Calculated properties

[RPBE//r2SCAN+rVV10] HfF4(100), reaction Hf* + 4 F* + Hhfac(g) → Hf vacancy + HfF3(hfac)(g) + HF(g) at a top Hf atom (originally bonded to 6 F), surface area of 1.52 nm² per cell (remark: r2SCAN+rVV10 missed its lab check on which materials etch): ΔE_rxn per atom removed (overall reaction) = 1.01 eV
[LDA] GaN with 16.7% cation-site Gd doping in the layered-hexagonal (h-BN-type) phase, layers held planar, on a wurtzite-phase (0001) template at +1% epitaxial strain, single quasirandom Ga40Gd8N48 supercell (remark: not checked against measurements): cell length a = 3.295 Å, unit-cell dimension along the c axis = 5.002 Å
[r2SCAN+rVV10] Be-substituted polar orthorhombic ZrO2 with Be on 3.12% of cation sites and 1.56% of the O sites vacant to compensate it, Zr31BeO63 SQS (one configuration), (111) film, in-plane strain -2% biaxial, single domain, long axis labelled 1, polarization axis labelled 3 with its sense taken from the fluorite parent: e33^clamped-ion = 0.63 C/m², ionic contribution to the piezoelectric coefficient e33 = -3.07 C/m², clamped-ion elastic constant C33 = 437 GPa
[PBEsol on r2SCAN geometries] amorphous W2N with one W atom replaced by Ag, average over sites (remark: not checked against measurements; a learned potential made the glass): substitutional energy with respect to bulk silver and bulk tungsten = 1.31 eV
[r2SCAN] melt-quenched amorphous InGaZnO4 (quench rate 3 K/ps), Zn atom (bonded to 4 O; to 5 O without the defect; 2.96 Å from the defect) at an O vacancy (charge +2; the missing O was bonded to 1 In, 1 Ga and 2 Zn; nearest metals Zn at 2.2 Å, In at 2.5 Å, Ga at 2.7 Å, Zn at 3.0 Å and In at 3.5 Å) (remark: such values missed their lab check; a learned potential made the glass; includes a lasting rearrangement of the glass): C_Q(⁶⁷Zn) = 24.9 MHz, asymmetry η_Q of the quadrupole coupling tensor = 0.29
[CCSD(T)//ωB97X-D3(BJ)] gaseous YS, name: yttrium monosulfide (remark: not checked against measurements): vertical ionisation energy (VIE) = 6.34 eV, adiabatic ionisation energy = 6.36 eV, vertical electron affinity EA_v = 1.67 eV, EA_adiab = 1.75 eV, vertical electron detachment energy of the anion = 1.76 eV
[scalar-relativistic LDA] an isolated pair of neutral Ag and Ba atoms, lowest electronic state found, head-on collision, by centre-of-mass energy (remark: not checked against measurements): distance of closest approach at 1000 eV = 0.727 Å, distance of closest approach at 3000 eV = 0.526 Å
[rev-vdW-DF2] PF2 on Si-terminated Mo5Si3(110) (remark: this method missed its lab check): formation energy taking HF(g), PH3(g) and H2(g) as reference states = -2.52 eV